HSE06 predicts that a Ca dopant on a Sn site in rutile tin dioxide (charge +1, spin 3/2, about Cs symmetry, nucleus: Sn with 6 O at 2.00 to 2.11 Å, 2.09 Å from the atom with the most spin) (remark: the ground state is unsure; the isotropic part lacks core polarization) has an isotropic ¹¹⁹Sn hyperfine coupling constant A$_{iso}$ of 113 MHz and an anisotropic ¹¹⁹Sn hyperfine coupling constant b (A∥ = a + 2b) of -0.49 MHz.